Compound	Case	Theory	Remark	Result
amorphous InGaZnO4	In atom (neighbours O at 2.02, 2.08, 2.10, 2.10 and 2.36 Å; nearest metal Ga at 3.20 Å; 3.57 Å from the defect) at interstitial H (charge 0; as H on metal; nearest metals Zn at 1.7 Å, Zn at 1.7 Å, Ga at 3.1 Å, Ga at 3.2 Å and Zn at 3.4 Å)	LAK on r²SCAN geometries	a learned potential made the glass; the structure isn't a minimum in HSE06; this form is never the stable one in HSE06	net s spin on the atom (in its PAW sphere) -0.001 electrons; net p spin on the atom (in its PAW sphere) -0.001 electrons; net d spin on the atom (in its PAW sphere) 0.001 electrons
a-InZnO (In:Zn = 1:1)	In atom (neighbours O at 2.15, 2.16, 2.20, 2.25, 2.25 and 2.27 Å; nearest metal Zn at 3.02 Å; 3.97 Å from the defect) at interstitial H (charge 0; as H on metal; nearest metals Zn at 1.6 Å, Zn at 1.9 Å, In at 2.4 Å, Zn at 3.1 Å and Zn at 3.2 Å)	r2SCAN	a learned potential made the glass; the structure isn't a minimum in HSE06; this form is never the stable one in HSE06	net s spin on the atom (in its PAW sphere) -0.001 electrons; net p spin on the atom (in its PAW sphere) -0.001 electrons; net d spin on the atom (in its PAW sphere) 0.001 electrons
a-In–Ga–Zn–O with cation ratio In:Ga:Zn = 5:1:3	O atom (neighbours Ga at 1.92 Å (which has 4 O), Zn at 2.16 Å (5 O), In at 2.24 Å (6 O), In at 2.28 Å (6 O); 2.48 Å from the defect) at interstitial H (charge 0; as H on metal; nearest metals Zn at 1.7 Å, In at 2.7 Å, In at 2.9 Å, Zn at 2.9 Å and In at 3.5 Å)	HSE06 on r²SCAN geometries	a learned potential made the glass; the structure isn't a minimum in HSE06; this form is never the stable one in HSE06	net s spin on the atom (in its PAW sphere) 0.006 electrons; net p spin on the atom (in its PAW sphere) 0.071 electrons
a-In–Ga–Zn–O with cation ratio In:Ga:Zn = 3:1:1	In atom (neighbours O at 2.06, 2.11, 2.14, 2.16 and 2.20 Å; nearest metal In at 3.20 Å; 4.74 Å from the defect) at an O vacancy (charge +1; the missing O was bonded to 3 In and 1 Ga; nearest metals In at 1.9 Å, Ga at 2.0 Å, In at 2.7 Å, In at 2.7 Å and In at 3.6 Å)	LAK on r²SCAN geometries	a learned potential made the glass; this form is never the stable one in HSE06	net s spin on the atom (in its PAW sphere) 0.003 electrons; net p spin on the atom (in its PAW sphere) 0.001 electrons; net d spin on the atom (in its PAW sphere) 0.001 electrons
a-InGaO (In:Ga = 1:5)	Ga atom (neighbours O at 1.84, 1.88 and 1.88 Å; nearest metal Ga at 2.80 Å; 1.82 Å from the defect) with the most spin in its sphere at an O vacancy (charge +1; the missing O was bonded to 1 In and 2 Ga; nearest metals Ga at 1.8 Å, Ga at 2.0 Å, In at 2.1 Å, Ga at 3.6 Å and Ga at 3.6 Å)	LAK on r²SCAN geometries	a learned potential made the glass; this form is never the stable one in HSE06	net s spin on the atom (in its PAW sphere) 0.095 electrons; net p spin on the atom (in its PAW sphere) 0.096 electrons; net d spin on the atom (in its PAW sphere) 0.005 electrons
amorphous In-Ga-Zn oxide (In:Ga:Zn = 2:1:1)	O atom (neighbours Ga at 1.86 Å (which has 5 O), Ga at 1.93 Å (5 O), In at 2.16 Å (4 O); 3.34 Å from the defect) at an O vacancy (charge +1; the missing O was bonded to 2 In and 1 Ga; nearest metals In at 1.9 Å, Ga at 2.2 Å, In at 2.2 Å, Zn at 3.8 Å and In at 3.9 Å)	r2SCAN	a learned potential made the glass; this form is never the stable one in HSE06	net s spin on the atom (in its PAW sphere) 0.003 electrons; net p spin on the atom (in its PAW sphere) 0.047 electrons
a-GaZnO (Ga:Zn = 2:1)	Ga atom (neighbours O at 1.83, 1.85, 1.87 and 1.88 Å; nearest metal Ga at 3.03 Å; 4.53 Å from the defect) at an O vacancy (charge +1; the missing O was bonded to 2 Ga and 1 Zn; nearest metals Ga at 1.7 Å, Ga at 1.8 Å, Zn at 2.2 Å, Zn at 3.0 Å and Ga at 3.0 Å)	HSE06 on r²SCAN geometries	a learned potential made the glass; this form is never the stable one in HSE06	net s spin on the atom (in its PAW sphere) 0.003 electrons; net p spin on the atom (in its PAW sphere) 0.003 electrons; net d spin on the atom (in its PAW sphere) 0.001 electrons
a-In–Ga–Zn–O with cation ratio In:Ga:Zn = 1:3:6	Zn atom (neighbours O at 1.96, 2.04, 2.12 and 2.19 Å; H at 1.70 Å; nearest metal Zn at 2.86 Å; 1.7 Å from the defect) at interstitial H (charge 0; as H on metal; nearest metals Zn at 1.7 Å, Zn at 1.7 Å, Zn at 2.6 Å, Zn at 3.3 Å and Ga at 3.4 Å)	HSE06 on r²SCAN geometries	a learned potential made the glass; the structure isn't a minimum in HSE06; this form is never the stable one in HSE06	net s spin on the atom (in its PAW sphere) 0.009 electrons; net p spin on the atom (in its PAW sphere) 0.013 electrons; net d spin on the atom (in its PAW sphere) 0.020 electrons
a-In–Ga–Zn–O with cation ratio In:Ga:Zn = 1:2:1	O atom (neighbours Ga at 1.86 Å (which has 4 O), Ga at 1.94 Å (5 O), Zn at 1.96 Å (4 O); 3.16 Å from the defect) at an O vacancy (charge +1; the missing O was bonded to 3 Ga; nearest metals Ga at 1.7 Å, Ga at 1.9 Å, Ga at 2.6 Å, Ga at 3.4 Å and Zn at 3.4 Å)	LAK on r²SCAN geometries	a learned potential made the glass; this form is never the stable one in HSE06	net s spin on the atom (in its PAW sphere) 0.004 electrons; net p spin on the atom (in its PAW sphere) 0.061 electrons
a-In–Ga–Zn–O with cation ratio In:Ga:Zn = 1:4:1	Ga atom (neighbours O at 1.82, 1.83 and 1.93 Å; nearest metal Ga at 2.89 Å; 1.74 Å from the defect) with the most spin in its sphere at an O vacancy (charge +1; the missing O was bonded to 3 Ga; nearest metals Ga at 1.7 Å, Ga at 1.9 Å, Ga at 2.6 Å, Zn at 3.4 Å and Ga at 3.4 Å)	r2SCAN	a learned potential made the glass; this form is never the stable one in HSE06	net s spin on the atom (in its PAW sphere) 0.072 electrons; net p spin on the atom (in its PAW sphere) 0.096 electrons; net d spin on the atom (in its PAW sphere) 0.011 electrons
a-In–Ga–Zn–O with cation ratio In:Ga:Zn = 1:3:2	In atom (neighbours O at 2.04, 2.10, 2.13 and 2.25 Å; nearest metal Ga at 3.07 Å; 2.04 Å from the defect) at an O vacancy (charge +1; the missing O was bonded to 2 In, 1 Ga and 1 Zn; nearest metals In at 2.0 Å, In at 2.0 Å, Ga at 2.2 Å, Zn at 2.5 Å and Zn at 3.6 Å)	LAK on r²SCAN geometries	a learned potential made the glass; this form is never the stable one in HSE06	net s spin on the atom (in its PAW sphere) 0.033 electrons; net p spin on the atom (in its PAW sphere) 0.027 electrons; net d spin on the atom (in its PAW sphere) 0.005 electrons
a-In–Ga–Zn–O with cation ratio In:Ga:Zn = 10:1:1	O atom (neighbours Ga at 1.81 Å (which has 3 O), In at 2.11 Å (6 O), In at 2.15 Å (6 O); 3.21 Å from the defect) at an O vacancy (charge +1; the missing O was bonded to 2 In and 1 Ga; nearest metals Ga at 2.0 Å, In at 2.3 Å, In at 2.7 Å, Zn at 3.6 Å and Ga at 3.8 Å)	HSE06 on r²SCAN geometries	a learned potential made the glass; this form is never the stable one in HSE06	net s spin on the atom (in its PAW sphere) 0.007 electrons; net p spin on the atom (in its PAW sphere) 0.059 electrons
a-In–Ga–Zn–O with cation ratio In:Ga:Zn = 2:1:3	In atom (neighbours O at 2.10, 2.15, 2.16, 2.24, 2.25 and 2.61 Å; nearest metal Zn at 3.07 Å; 4.89 Å from the defect) at an O vacancy (charge +1; the missing O was bonded to 1 In and 2 Zn; nearest metals In at 1.4 Å, Zn at 2.5 Å, Zn at 2.8 Å, In at 3.0 Å and Zn at 3.2 Å)	HSE06 on r²SCAN geometries	a learned potential made the glass; this form is never the stable one in HSE06	net s spin on the atom (in its PAW sphere) 0.002 electrons; net p spin on the atom (in its PAW sphere) 0.001 electrons; net d spin on the atom (in its PAW sphere) 0.000 electrons
Ga2O3 in the amorphous phase	Ga atom (neighbours O at 1.92, 1.93, 1.94, 1.96 and 2.01 Å; nearest metal Ga at 2.92 Å; 5.17 Å from the defect) at an O vacancy (charge +1; the missing O was bonded to 3 Ga; nearest metals Ga at 1.9 Å, Ga at 2.4 Å, Ga at 3.0 Å, Ga at 3.2 Å and Ga at 3.7 Å)	LAK on r²SCAN geometries	a learned potential made the glass; this form is never the stable one in HSE06	net s spin on the atom (in its PAW sphere) 0.004 electrons; net p spin on the atom (in its PAW sphere) 0.003 electrons; net d spin on the atom (in its PAW sphere) 0.001 electrons
a-GaZnO (Ga:Zn = 5:1)	O atom (neighbours Ga at 1.84 Å (which has 4 O), Ga at 1.91 Å (3 O), Ga at 2.00 Å (5 O); 3.38 Å from the defect) at an O vacancy holding one H (charge 0; as H on metal; the missing O was bonded to 3 Ga; nearest metals Ga at 1.8 Å, Ga at 2.0 Å, Ga at 2.1 Å, Ga at 3.2 Å and Ga at 3.4 Å)	r2SCAN	a learned potential made the glass; it may ionize in a larger cell; this form is never the stable one in HSE06	net s spin on the atom (in its PAW sphere) 0.008 electrons; net p spin on the atom (in its PAW sphere) 0.042 electrons
a-InZnO (In:Zn = 1:3)	In atom (neighbours O at 2.14, 2.17, 2.17, 2.23, 2.30 and 2.35 Å; nearest metal Zn at 3.06 Å; 4.6 Å from the defect) at an O vacancy (charge +1; the missing O was bonded to 1 In and 3 Zn; nearest metals Zn at 1.9 Å, Zn at 1.9 Å, Zn at 2.5 Å, In at 2.6 Å and In at 3.3 Å)	HSE06 on r²SCAN geometries	a learned potential made the glass; it may ionize in a larger cell; this form is never the stable one in HSE06	net s spin on the atom (in its PAW sphere) 0.003 electrons; net p spin on the atom (in its PAW sphere) 0.000 electrons; net d spin on the atom (in its PAW sphere) 0.000 electrons
a-InGaO (In:Ga = 1:1)	In atom (neighbours O at 2.15, 2.15, 2.16, 2.19, 2.25 and 2.27 Å; nearest metal Ga at 3.24 Å; 3.62 Å from the defect) at an O vacancy holding one H (charge 0; as H on metal; the missing O was bonded to 3 In and 1 Ga; nearest metals In at 1.6 Å, Ga at 2.2 Å, In at 2.3 Å, In at 3.3 Å and Ga at 3.6 Å)	r2SCAN	a learned potential made the glass; this form is never the stable one in HSE06	net s spin on the atom (in its PAW sphere) 0.001 electrons; net p spin on the atom (in its PAW sphere) 0.001 electrons; net d spin on the atom (in its PAW sphere) 0.001 electrons
amorphous In-Ga-Zn oxide (In:Ga:Zn = 1:1:4)	Zn atom (neighbours O at 1.92, 1.94 and 2.03 Å; nearest metal Zn at 2.84 Å; 1.9 Å from the defect) at an O vacancy (charge +1; the missing O was bonded to 4 Zn; nearest metals Zn at 1.9 Å, Zn at 2.1 Å, Zn at 2.3 Å, Zn at 3.1 Å and In at 3.5 Å)	HSE06 on r²SCAN geometries	a learned potential made the glass; this form is never the stable one in HSE06	net s spin on the atom (in its PAW sphere) 0.040 electrons; net p spin on the atom (in its PAW sphere) 0.038 electrons; net d spin on the atom (in its PAW sphere) 0.009 electrons
a-In–Ga–Zn–O with cation ratio In:Ga:Zn = 2:3:1	In atom (neighbours O at 2.05, 2.09, 2.13, 2.34 and 2.38 Å; nearest metal Ga at 3.18 Å; 2.23 Å from the defect) at an O vacancy (charge +1; the missing O was bonded to 2 In and 2 Ga; nearest metals Ga at 1.8 Å, Ga at 2.1 Å, In at 2.2 Å, In at 2.5 Å and Zn at 3.3 Å)	r2SCAN	a learned potential made the glass; this form is never the stable one in HSE06	net s spin on the atom (in its PAW sphere) 0.005 electrons; net p spin on the atom (in its PAW sphere) 0.003 electrons; net d spin on the atom (in its PAW sphere) 0.002 electrons
a-InGaO (In:Ga = 2:1)	Ga atom (neighbours O at 1.86, 1.86, 1.86 and 2.15 Å; nearest metal Ga at 2.88 Å; 1.82 Å from the defect) at an O vacancy (charge +1; the missing O was bonded to 2 In and 2 Ga; nearest metals Ga at 1.8 Å, Ga at 1.9 Å, In at 2.6 Å, In at 2.9 Å and Ga at 3.4 Å)	r2SCAN	a learned potential made the glass; this form is never the stable one in HSE06	net s spin on the atom (in its PAW sphere) 0.017 electrons; net p spin on the atom (in its PAW sphere) 0.034 electrons; net d spin on the atom (in its PAW sphere) 0.012 electrons
amorphous In-Ga-Zn oxide (In:Ga:Zn = 1:1:2)	Ga atom (neighbours O at 1.84, 1.85, 1.85 and 1.89 Å; nearest metal Ga at 3.14 Å; 2.69 Å from the defect) at interstitial H (charge 0; as H on metal; nearest metals Zn at 1.7 Å, Zn at 2.3 Å, In at 2.7 Å, Ga at 2.7 Å and Zn at 3.0 Å)	r2SCAN	a learned potential made the glass; this form is never the stable one in HSE06	net s spin on the atom (in its PAW sphere) -0.002 electrons; net p spin on the atom (in its PAW sphere) -0.002 electrons; net d spin on the atom (in its PAW sphere) -0.001 electrons
a-In–Ga–Zn–O with cation ratio In:Ga:Zn = 5:1:6	H atom (neighbours Zn at 1.67 Å (which has 3 O), Zn at 1.73 Å (4 O); nearest O at 2.38 and 2.52 Å) with the most spin in its sphere at interstitial H (charge 0; as H on metal; nearest metals Zn at 1.7 Å, Zn at 1.7 Å, In at 3.0 Å, Ga at 3.3 Å and Zn at 3.7 Å)	LAK on r²SCAN geometries	a learned potential made the glass; the structure isn't a minimum in HSE06; this form is never the stable one in HSE06	net s spin on the atom (in its PAW sphere) 0.136 electrons
a-GaZnO (Ga:Zn = 1:2)	O atom (neighbours Zn at 1.92 Å (which has 4 O), Zn at 1.97 Å (4 O), Zn at 1.97 Å (4 O); 2.54 Å from the defect) at interstitial H (charge 0; as H on metal; nearest metals Zn at 1.8 Å, Zn at 1.8 Å, Zn at 2.0 Å, Zn at 2.6 Å and Ga at 2.8 Å)	HSE06 on r²SCAN geometries	a learned potential made the glass; the structure isn't a minimum in HSE06; this form is never the stable one in HSE06	net s spin on the atom (in its PAW sphere) 0.004 electrons; net p spin on the atom (in its PAW sphere) 0.161 electrons
a-In–Ga–Zn–O with cation ratio In:Ga:Zn = 3:2:1	In atom (neighbours O at 2.08, 2.13, 2.21, 2.21 and 2.27 Å; nearest metal Zn at 3.30 Å; 5.21 Å from the defect) at an O vacancy holding two H (charge +1; as H2; the missing O was bonded to 2 In, 1 Ga and 1 Zn; nearest metals Ga at 2.0 Å, Zn at 2.6 Å, In at 2.8 Å, In at 3.1 Å and In at 3.6 Å)	LAK on r²SCAN geometries	a learned potential made the glass; it may ionize in a larger cell; this form is never the stable one in HSE06	net s spin on the atom (in its PAW sphere) 0.014 electrons; net p spin on the atom (in its PAW sphere) 0.006 electrons; net d spin on the atom (in its PAW sphere) 0.001 electrons
a-InZnO (In:Zn = 1:2)	O atom (neighbours Zn at 1.92 Å (which has 5 O), In at 2.09 Å (6 O), In at 2.14 Å (5 O), Zn at 2.14 Å (5 O); 2.5 Å from the defect) at interstitial H (charge 0; as H on metal; nearest metals Zn at 1.7 Å, In at 2.2 Å, Zn at 2.3 Å, Zn at 2.7 Å and In at 3.2 Å)	r2SCAN	a learned potential made the glass; the structure isn't a minimum in HSE06; this form is never the stable one in HSE06	net s spin on the atom (in its PAW sphere) 0.001 electrons; net p spin on the atom (in its PAW sphere) 0.077 electrons
a-GaZnO (Ga:Zn = 1:5)	Zn atom (neighbours O at 1.89, 1.93, 1.94 and 2.02 Å; nearest metal Ga at 2.95 Å; 3.18 Å from the defect) at an O vacancy (charge +1; the missing O was bonded to 2 Ga and 1 Zn; nearest metals Ga at 1.4 Å, Ga at 1.7 Å, Zn at 2.6 Å, Zn at 3.1 Å and Zn at 3.2 Å)	HSE06 on r²SCAN geometries	a learned potential made the glass; the structure isn't a minimum in HSE06; this form is never the stable one in HSE06	net s spin on the atom (in its PAW sphere) -0.001 electrons; net p spin on the atom (in its PAW sphere) -0.001 electrons; net d spin on the atom (in its PAW sphere) 0.000 electrons
a-InGaO (In:Ga = 3:1)	In atom (neighbours O at 2.10, 2.15, 2.15 and 2.21 Å; nearest metal In at 2.90 Å; 4.79 Å from the defect) with the most spin in its sphere at an O vacancy holding one H (charge 0; as H on metal; the missing O was bonded to 2 In and 2 Ga; nearest metals Ga at 2.0 Å, In at 2.3 Å, Ga at 2.4 Å, In at 2.4 Å and Ga at 3.4 Å)	LAK on r²SCAN geometries	a learned potential made the glass; it may ionize in a larger cell; this form is never the stable one in HSE06	net s spin on the atom (in its PAW sphere) 0.134 electrons; net p spin on the atom (in its PAW sphere) 0.106 electrons; net d spin on the atom (in its PAW sphere) 0.002 electrons
a-InGaO (In:Ga = 1:2)	Ga atom (neighbours O at 1.80, 1.90, 1.96 and 2.24 Å; nearest metal Ga at 2.68 Å; 1.64 Å from the defect) with the most spin in its sphere at an O vacancy (charge +1; the missing O was bonded to 3 Ga; nearest metals Ga at 1.6 Å, Ga at 1.9 Å, Ga at 2.2 Å, In at 3.2 Å and Ga at 3.7 Å)	LAK on r²SCAN geometries	a learned potential made the glass; this form is never the stable one in HSE06	net s spin on the atom (in its PAW sphere) 0.078 electrons; net p spin on the atom (in its PAW sphere) 0.085 electrons; net d spin on the atom (in its PAW sphere) 0.011 electrons
a-In–Ga–Zn–O with cation ratio In:Ga:Zn = 3:1:2	Zn atom (neighbours O at 1.87, 1.93 and 2.01 Å; nearest metal Zn at 3.00 Å; 2.25 Å from the defect) at an O vacancy (charge +1; the missing O was bonded to 1 In, 1 Ga and 2 Zn; nearest metals Ga at 2.0 Å, Zn at 2.1 Å, Zn at 2.3 Å, In at 2.6 Å and Ga at 3.3 Å)	HSE06 on r²SCAN geometries	a learned potential made the glass; this form is never the stable one in HSE06	net s spin on the atom (in its PAW sphere) 0.008 electrons; net p spin on the atom (in its PAW sphere) 0.018 electrons; net d spin on the atom (in its PAW sphere) 0.010 electrons
a-GaZnO (Ga:Zn = 1:1)	O atom (neighbours Ga at 1.82 Å (which has 3 O), Ga at 1.88 Å (4 O), Zn at 2.03 Å (3 O); 2.59 Å from the defect) at an O vacancy (charge +1; the missing O was bonded to 2 Ga and 2 Zn; nearest metals Ga at 1.9 Å, Zn at 1.9 Å, Zn at 2.5 Å, Zn at 3.0 Å and Ga at 3.1 Å)	r2SCAN	a learned potential made the glass; this form is never the stable one in HSE06	net s spin on the atom (in its PAW sphere) 0.010 electrons; net p spin on the atom (in its PAW sphere) 0.076 electrons
a-In–Ga–Zn–O with cation ratio In:Ga:Zn = 4:1:1	O atom (neighbours Ga at 1.80 Å (which has 3 O), Zn at 1.95 Å (4 O), In at 2.19 Å (6 O); 1.92 Å from the defect) at an O vacancy holding one H (charge 0; as H on metal; the missing O was bonded to 2 In, 1 Ga and 1 Zn; nearest metals Zn at 2.0 Å, In at 2.3 Å, In at 2.3 Å, Ga at 2.3 Å and Ga at 3.3 Å)	r2SCAN	a learned potential made the glass; it may ionize in a larger cell; this form is never the stable one in HSE06	net s spin on the atom (in its PAW sphere) 0.005 electrons; net p spin on the atom (in its PAW sphere) 0.057 electrons
a-In–Ga–Zn–O with cation ratio In:Ga:Zn = 4:2:3	O atom (neighbours Zn at 1.97 Å (which has 4 O), Zn at 1.98 Å (4 O), In at 2.14 Å (5 O), In at 2.22 Å (5 O); 2.64 Å from the defect) at interstitial H (charge 0; as H on metal; nearest metals Zn at 1.7 Å, In at 2.4 Å, Zn at 3.0 Å, In at 3.2 Å and Zn at 3.2 Å)	HSE06 on r²SCAN geometries	a learned potential made the glass; the structure isn't a minimum in HSE06; this form is never the stable one in HSE06	net s spin on the atom (in its PAW sphere) 0.003 electrons; net p spin on the atom (in its PAW sphere) 0.060 electrons